DFT results

[r2SCAN+rVV10] α-cristobalite SiO2(101) with 4.9 single Si-OH groups per nm², etch step (*NH)3SiF + H2O(g) → (*NH)2SiF(OH) + *NH2 (H2O breaking the Si-N back bond; NH in place of three of the site's O neighbours), 1.63 nm² supercell: atomic charge of the reacting Si atom at the transition state from Bader analysis = 3.27 e, atomic charge of the reacting N atom at the transition state from Bader analysis = -1.87 e, atomic charge of the reacting O atom at the transition state from Bader analysis = -1.30 e, atomic charge of the reacting H atom at the transition state from Bader analysis = 0.57 e